Calculated properties

the orthorhombic TiRuSi (100) surface (Pnma) (film 12.1 angstroms in thickness) was studied in HISS (remark: doubtful: it includes the strain energy of another functional's geometry), where its γ_surf equals 3.29 J m⁻².

the orthorhombic W2NiB2 (010) surface (Immm) (film 6.8 angstroms in thickness) was studied in r²SCAN, where its average distance from each atom to its closest neighbor equals 2.049 Å, its z_max − z_min of the slab's atomic positions equals 5.981 Å and its closest atom–atom distance equals 1.737 Å.

Within BEEF-vdW, I substituting for S (next to 1 Mo and 2 W) in SnW2MoS8 (Pmm2) (1 in 16) is found to have an average DOS within approximately ±0.4 eV of the Fermi level of 0.278 states/eV per atom.

orthorhombic V2AgS4 (Imm2) was studied in r²SCAN, where its cell length a equals 3.200 Å, its cell length b equals 15.21 Å, its length of lattice vector c equals 5.546 Å, its volumetric mass density equals 4.158 g/cc, its average distance from each atom to its closest neighbor equals 2.346 Å and its average distance from Ag to its 2 nearest neighbors equals 2.362 Å.

cubic Zn4CuNiSe8 (F-43m) was studied in r²SCAN, where its ΔHf equals -0.27 eV/atom.

The neutral Cu self-interstitial (Cu_i) in hexagonal SrMgCu2 (P63/mmc) (32 atoms/cell) was studied in r²SCAN (remark: doubtful: the result may have an error that comes from the set-up or the analysis), where its largest host-atom relaxation distance equals 2.276 Å.

Within HSE, the monoclinic Mg2Cd3S2Se3 (010) surface (Cm) (film 8.4 angstroms in thickness) is found to have a calculated Eg^dir of 2.970 eV.

Within r²SCAN, a neutral Hf-on-Zr antisite (HfZr) (site 2 of 3) in tetragonal HfZr3NbN5 (I4mm) (50 atoms/cell) is found to have a mean outward NN displacement Δr around the defect of -0.037 Å and a largest host-atom relaxation distance of 0.049 Å.

As-site W (WAs) in trigonal Ge2As2Te5 (P-3m1) (site fraction 1/8) was studied in LDA (remark: doubtful: it includes the strain energy of another functional's geometry), where its substitutional energy equals 1.59 eV.

tetragonal Hf4VC5 (I4/mmm) was studied in r²SCAN, where its cell volume per atom equals 11.8 A^3/atom.

A neutral vacant Nb site (VNb) in a sheet of NbMoSe4 (36-atom cell, chemical potentials of the pure elements) was studied in PET-OMAD-S (machine-learned potential), where its formation energy E_f equals 6.42 eV.

the cubic BaNiSn (001) surface (P213) (film 3.4 angstroms in thickness) was studied in GGA-PBEsol, where its γ_surf equals 0.85 J m⁻².

Within r²SCAN, In-site Ge (GeIn) (site 2 of 3) in triclinic ZnIn3AsSe4 (P1) (site fraction 1/12) (remark: doubtful: the moment doesn't fit the electron count, so bands are partly filled on this k-mesh) is found to have a net spin magnetization integrated over the cell of 0.889 μ_B and a highest spin magnetic moment among all atomic sites of 0.143 μ_B.

Co-site Mn (MnCo) (next to 6 Al and 6 Co) in rhombohedral TiCo2Al2 (R3m) (site fraction 1/14) was studied in GGA-PBEsol, where its average DOS within approximately ±0.4 eV of the Fermi level equals 0.991 states/eV per atom, its electron spin polarization in an energy window around EF equals -12.22 %, its net spin magnetization integrated over the cell equals 9.535 μ_B and its highest spin magnetic moment among all atomic sites equals 2.635 μ_B.

Y-site Ca (CaY) in tetragonal YZn6Ga2 (P4/mmm) (site fraction 1/4) was studied in r²SCAN, where its average DOS within approximately ±0.4 eV of the Fermi level equals 0.220 states/eV per atom.

Within MACE-MPA-0 (machine-learned potential), orthorhombic Ta3TiRu4Ni4Pt4 (Immm) is found to have a GH of 128.7 GPa, a VRH Young's modulus of 331.6 GPa, a maximum zone-centre phonon frequency ω_max of the modelled cell of 226.2 cm-1, a formation energy referenced to the Pmmm phases of TaRuNiPt and TiRuNiPt of -4.270 meV per atom, a Hill-averaged Poisson ratio of 0.289 and a vL (polycrystal) of 5.440 km/s.